First-principles data

PBEsol gives Sc4Se3N (Pm-3m, No. 221) a volume of 17.6 Å³ per atom.